DFT results

At the r2SCAN and r2SCAN+U level, LaCoSeO6 (P312) shows a refractive index for light polarized perpendicular to the c axis of 2.247 and a refractive index for light polarized along the c axis of 2.030. According to r²SCAN, La2MgO2Se2 (P-4m2) has a refractive index for light polarized perpendicular to the c axis of 2.303 and a refractive index for light polarized along the c axis of 2.227. At the r²SCAN level, Mg3Hg2Se5 (I-4m2) shows a refractive index for light polarized perpendicular to the c axis of 2.568 and a refractive index for light polarized along the c axis of 2.396. At the r²SCAN level, LiSr4Si4N8F (P4nc) shows a refractive index for light polarized perpendicular to the c axis of 2.049 and a refractive index for light polarized along the c axis of 2.061. At the r²SCAN level, Bi4GeS7 (Cm) shows a n for E ∥ (θ = 13° from z, φ = 0° from x) of 3.351, a n for E ∥ (θ = 77° from z, φ = 180° from x) of 3.835 and a refractive index for polarisation parallel to the b-axis of 4.062. In the lab, PbTeO3 (plumbotellurite, α, orthorhombic) shows a refractive index of 2.23 (at 589 nm). At the r²SCAN level, PbTeO3 (P41) shows a refractive index for light polarized perpendicular to the c axis of 2.236 and a refractive index for light polarized along the c axis of 2.194. According to r²SCAN, Cd4TeSe2S (I-42m) has a refractive index for light polarized perpendicular to the c axis of 2.560 and a refractive index for light polarized along the c axis of 2.572. Experimentally, InPS4 (I-4) has a refractive index of 2.3784 (at 577 nm, in the basal plane) and a refractive index of 2.5125 (at 508.6 nm, along c). At the r²SCAN level, InPS4 (I-4) shows a refractive index for light polarized perpendicular to the c axis of 2.242 and a refractive index for light polarized along the c axis of 2.299. According to r²SCAN, Na5Er4Si4O16F (I-4) has a refractive index for light polarized perpendicular to the c axis of 1.715 and a refractive index for light polarized along the c axis of 1.729. According to r2SCAN and r2SCAN+rVV10, CsTlBr4 (P212121) has a refractive index n_a (E ∥ a) of 1.887, a refractive index for polarisation parallel to the b-axis of 1.888 and a refractive index for light polarized along the c axis of 1.894. At the r2SCAN and r2SCAN+rVV10 level, Zn2AuGaTe4 (I-42m) shows a refractive index for light polarized perpendicular to the c axis of 3.235 and a refractive index for light polarized along the c axis of 3.189. At the r²SCAN level, Ag3Cu3P2S8 (P1) shows a n for E ∥ (θ = 29° from z, φ = −95° from x) of 2.709, a n for E ∥ (θ = 61° from z, φ = 96° from x) of 2.721 and a n for E ∥ (θ = 85° from z, φ = 4° from x) of 2.789. According to r²SCAN, Ca2AgBiS4 (Fmm2) has a refractive index n_a (E ∥ a) of 3.171, a refractive index for polarisation parallel to the b-axis of 2.853 and a refractive index for light polarized along the c axis of 3.035. At the r²SCAN level, InGaHfF6 (C2) shows a n for E ∥ (θ = 19° from z, φ = 0° from x) of 1.620, a refractive index for polarisation parallel to the b-axis of 1.659 and a n for E ∥ (θ = 71° from z, φ = 180° from x) of 1.693. At the r²SCAN level, Ba3(BO3)(PO4) (P63mc) shows a refractive index for light polarized perpendicular to the c axis of 1.739 and a refractive index for light polarized along the c axis of 1.710. According to r²SCAN, MgZnSi2As4 (I-4) has a refractive index for light polarized perpendicular to the c axis of 3.135 and a refractive index for light polarized along the c axis of 3.171.